First-principles data

- tetragonal Ta-Ru-Rh compound TaRuRh₂ in No. 123, neutral point defect Rh_{Ta}, relative to the pure elements, supercell of 32 atoms: r²SCAN formation energy 2.75 eV
- W-Ir-Ga compound WIr₂Ga, film with its surfaces parallel to the (110) planes, thickness of about 10 Å, with substitution of the outermost Ga by Al: PBEsol vacuum work function 4.87 eV
- Cs4Rb4ZnHgBi4 in C2/m: PBEsol (remark: doubtful) harmonic average of the effective mass of holes over crystal directions 1.084 mₑ
- rhombohedral Mg₄Ta₃MnN₈ (magnesium tantalum manganese nitride) in No. 166, neutral point defect V_{Mg} (site 2 of 2), 32-site supercell: PBEsol+DMFT maximum long-time d-shell magnetic moment in the paramagnetic phase 4.516 Bohr magnetons, max. d-shell μ_inst 4.573 Bohr magnetons
- orthorhombic Lu₂S₂Te in No. 71, (010) face, 13.1 Å slab: PBEsol calculated lowest direct band-gap energy E_dir 1.693 eV
- monoclinic MgAu₂F₈ (magnesium gold fluoride) in No. 12, two-dimensional structure, 2L: r2SCAN+rVV10 conduction band minimum below the vacuum level 6.13 eV
- tetragonal Ta-W compound Ta₄W₅ in No. 139, point defect Nb_{W} (next to 8 W), 1-in-15 replacement: vdW-DF-cx D(E) averaged from about 0.4 eV below to about 0.4 eV above EF 0.735 states/eV per atom
- RaCrS2, (001) film, about 9 Å thick (on the ordered crystal's own axes), with Se for the outermost S: PBEsol mean distance to the closest neighbouring atom 2.662 Å, thickness between the outermost atoms 6.550 Å, dNN between a substituted site and the rest of the film 2.504 Å